Simulation summary

crystal; space group; system; theory; remark; result
orthorhombic BaCa3Co2Na2N2; Fmmm, orthorhombic; -; DFT (r2SCAN); -; "D_calc 3.595 g cm⁻³; average nearest-neighbor distance 2.432 Å; unit-cell parameter a 7.162 Å; unit-cell parameter b 10.56 Å; lattice constant c 10.97 Å; mean Ba–neighbor distance (2 nearest neighbors) 2.832 Å"
Cs2Li2TiO4; P-1; N substituting for O (site 2 of 4), 1 in 16; DFT (PBEsol); -; "net spin magnetization integrated over the cell 1 μ_B; highest spin moment of any atom 0.630 μ_B"
cubic TiVFeCo; F-43m, cubic; (110) slab, 4.1 Å thick film; DFT (PBEsol); -; computed Eg 0.00 eV
PtNi3Al6; P3m1; (11-20) surface, 4.1 Å film; DFT (r2SCAN); -; specific surface energy 1.79 J/m²
monoclinic InSbTe3; Cm, monoclinic; -; rVV10; -; computed Eg 0.00 eV
tetragonal RhNi4Cu4; I4/mmm, tetragonal; -; r2SCAN+rVV10; -; atomic volume 11.2 Å^3/atom
hexagonal Sc3Ru2NiSn3; P-62m, hexagonal; -; PET-OMat-S (machine-learned potential); -; "elastic stiffness c44 64.76 GPa; Poisson's ratio from the Hill-averaged bulk and shear moduli 0.326; longitudinal wave velocity of the polycrystalline aggregate 4.831 km s⁻¹; aggregate shear-wave velocity VS 2.453 km s⁻¹; Debye temperature from elastic constants 309.7 K"
monoclinic W5Mo7; C2/m, monoclinic; -; EAM (force field); without LO-TO splitting; ω_max(Γ) 275 1/cm
tetragonal FrCdP; P4/nmm, tetragonal; (100) slab, 20.2 Å thick film; hybrid DFT (HSE06); -; "average nearest-neighbor distance 2.983 Å; extent of the slab's atomic coordinates along the surface normal 18.78 Å; shortest interatomic contact 2.526 Å"
tetragonal YCoSi; P4/nmm, tetragonal; (100) slab, 5.9 Å thick film; BEEF-vdW; doubtful: it includes the strain energy of another functional's geometry; specific surface energy 1.73 J/m²
tetragonal BaGa3Si; I4mm, tetragonal; neutral antisite Si on the Ga sublattice (4-fold site), vs. pure elements, 45 atoms/cell; BEEF-vdW; doubtful: it includes the strain energy of another functional's geometry; energy of formation 0.63 eV
Co4Pt5Cu; P4/mmm; (101) surface, 10.6 Å film; hybrid DFT (HSE06); -; magnetic moment 1.06 μB per atom
orthorhombic SrO2; Cmcm, orthorhombic; (100) slab, 5.2 Å thick film; DFT (PBEsol); -; specific surface energy 0.39 J/m²
MgCd3Zn4O8; Pm; N substituting for O (site 8 of 8), 1 in 16; r2SCAN+D4; -; "net spin magnetization integrated over the cell 1 μ_B; highest spin moment of any atom 0.603 μ_B"
rhombohedral MgVF6; R-3, rhombohedral; -; DFT (PBEsol); -; "DOS spin polarization near EF 99.78 %; highest spin moment of any atom 0.834 μ_B"
monoclinic BiSb2GaSe6; Cm, monoclinic; 2D form, 1-layer-thick film; r2SCAN+rVV10; doubtful; E_vac − E_VBM 5.77 eV